Simulation summary

Crystal	Symmetry	Method	Result
IrNi2Hf	P4/mmm	DFT (r2SCAN)	ε2^inter(0.5 eV) 24; ε2^inter(0.75 eV) 26; ε2^inter(1 eV) 28; ε2^inter(1.25 eV) 26; ε2^inter(1.5 eV) 23; ε2^inter(2 eV) 31
AuNa6F12	P-1	DFT (r2SCAN)	electron effective mass at 2° from the b axis 6.9 mₑ